crystal	space group	system	functional	remark	result
B-Nb2O5	No. 15	Bi(Nb), with the pure elements as reservoirs	rev-vdW-DF2 with HSE06 band edges	not checked against measurements	defect formation enthalpy with the Fermi energy at midgap 7.40 eV; equilibrium charge state for a mid-gap Fermi level 0.00 e
gaseous Fe(dmbd)(CO)3	-	name: tricarbonyl(2,3-dimethylbutadiene)iron	binary-encounter-Bethe (BEB) theory on G0W0 levels//ωB97X-D3(BJ)	not checked against measurements	maximum of the total ionization cross section σ_ion(E) for electron collisions 28.8 Å²; electron kinetic energy at the ionisation cross-section peak (E_peak) 85 eV
bare amorphous Al2O3 substrate	-	surface O atom (bonded to 3 Al, and to Ga of the adsorbate; 0.5 Å below the adsorbate-free surface's top heavy atom) beside reacted GaMe3 (split into C2H6Ga (on O) and CH3 (on Al)), coverage 0.90 per nm²	PBEsol ΔSCF on r²SCAN+rVV10 geometries	its lab check passed, but had no case like this; one small patch, and a learned potential made the glass; other products may be lower	EB(O 1s) (adsorbate-free surface E_vac = 0, calibrated to one experimental line) 536.63 eV; ΔEB(O 1s) relative to the substrate line -0.26 eV
α-cristobalite SiO2(101) with 4.9 single silanols per nm²	-	reaction O-As(NMe2)2* + H2O → O-As(NMe2)(OH)* + HNMe2 (co-reactant's ligand exchange; following O-H* + As(NMe2)3 → O-As(NMe2)2* + HNMe2; the grafted As is bonded to one O of the surface), 1.63 nm² cell	HSE06-D3(BJ)//r²SCAN+rVV10 with a ωB97M-V cluster correction	not checked against measurements; includes a rearrangement after desorption	desorption energy of the gaseous byproduct -0.38 eV
amorphous Si:H at 10 at.% H concentration (cell composition H12Si108)	-	reaction Si-Si + HCl → Si-Cl + H-Si of one molecule with one Si-Si bond, at one 2.29 Å bond picked as typical, with the attacked Si bonded to 1 H and 3 Si, and the leaving Si to 4 Si at angles of 103°, 113° and 123° to the bond, before the molecule comes	r²SCAN+rVV10	a learned potential made the glass	Bader effective charge of the Si being attacked 0.36 e; partial charge (Bader) on the leaving Si -0.02 e
2H-WS2	P63/mmc	C on S's site, 2H polytype, at the measured lattice, charge -2, C3v symmetry, local vibrational mode: the 2nd highest of 3	DFT-r2SCAN	-	change in harmonic wavenumber when the defect's carbon-12 atom is replaced by carbon-13 -22.4 cm⁻¹
near-interface As vacancy at Al2O3 on cation-terminated In0.5Ga0.5As(001)	-	2.0 Å into the In0.5Ga0.5As from interface 1, the upper cation-terminated (001) face of In0.5Ga0.5As against Al2O3, at a site bonded to 2 Ga + 2 In	DFT-HSE06	one site in one model	total spin magnetisation in charge state -2 1 Bohr magnetons; shortest interatomic distance across the vacant site, Ga-In, for charge state q = -2 2.73 Å; largest Hirshfeld atomic magnetic moment, on In, in charge state -2 0.20 Bohr magnetons
reaction [Sc(C6H5O2)(H2O)6]²⁺ ⇌ [Sc(C6H4O2)(H2O)4]⁺ + 2 H2O + H⁺ in aqueous solution	-	ligand, in any protonation state: catecholate	ωB97M-V/SMD//B3LYP-D4 with no outer waters and a literature proton hydration energy	this method missed its lab check; the method's mean absolute error on like measurements is 4.1 log units	dissociation constant (pKa, 25 °C) -4.2; standard-state reaction Gibbs free energy (25 °C) -23.9 kJ mol⁻¹